{"compound": "ZnO (zinc(II) oxide)", "system": "Se(O) defect, charge +1, spin 1/2, about C1 symmetry, nucleus: Zn with 3 O at 1.92 to 1.93 Å and 1 Se at 2.49 Å, 2.49 Å from the atom with the most spin", "method": "PBEsol on HSE06 geometries", "⁶⁷Zn quadrupolar coupling constant C_Q [MHz]": 36.5, "net unpaired spin inside the atomic Voronoi polyhedron [electrons]": 0.033}
{"compound": "InGaZnO4", "space_group": "P2/m", "system": "Os on Ga's site, Ga and Zn ordered in rows, charge +3, spin 1, about Cs symmetry, nucleus: Zn with 4 O at 1.91 to 2.10 Å, 3.32 Å from the atom with the most spin, mean of 2 alike", "method": "PBEsol on HSE06 geometries", "⁶⁷Zn quadrupolar coupling constant C_Q [MHz]": 19.1, "net unpaired spin inside the atomic Voronoi polyhedron [electrons]": 0.009}